At the LAK on r²SCAN geometries level, cerium-doped α-Ga2O3 (R-3c), 3.12% Ga-site substitution, 1.3×10²¹ cm⁻³ (periodic neutral impurities, r2SCAN lattice of the undoped host, spin-orbit coupling neglected) (remark: not checked against measurements; dopant states pin the Fermi level, so the carrier count is an estimate; the valence band edge is ill-defined) shows a mean energy of the lowest majority-spin Ce f level in the conduction band (above the valence band edge) of 4.21 eV, a bottom of the lowest majority-spin Ce f level in the conduction band (above the valence band edge) of 4.20 eV, a top of the lowest majority-spin Ce f level in the conduction band (above the valence band edge) of 4.21 eV, a filling of the lowest majority-spin Ce f level in the conduction band of 93 % and a share on Ce of the lowest majority-spin Ce f level in the conduction band of 98 %.